{"compound": "WNiSi2", "space_group": "Cm, No. 8", "method": "MACE-MPA-0 (machine-learned potential)", "volume [Å³/atom]": 12.9}
{"compound": "Na3InI3Cl3", "space_group": "P1, No. 1", "method": "PBEsol", "volume [Å³/atom]": 30.7}
{"compound": "CsInBr3", "space_group": "Imm2, No. 44", "method": "MS0", "volume [Å³/atom]": 45.9}
{"compound": "MgTi2C", "space_group": "R3m, No. 160", "method": "rev-vdW-DF2", "volume [Å³/atom]": 15.3}
{"compound": "Hg3As2I2", "space_group": "C2/m", "system": "at 2 GPa", "method": "r2SCAN+D3(BJ)", "volume [Å³/atom]": 29.1}
{"compound": "Hg4Se2STe", "space_group": "Pm, No. 6", "method": "PBE0", "volume [Å³/atom]": 29.9}
{"compound": "Cu2HgPbS4", "space_group": "I-42m", "system": "at 1 GPa", "method": "r2SCAN", "volume [Å³/atom]": 21.9}
{"compound": "lithium thiophosphate", "space_group": "P-43m, No. 215", "method": "LAK", "volume [Å³/atom]": 26.6}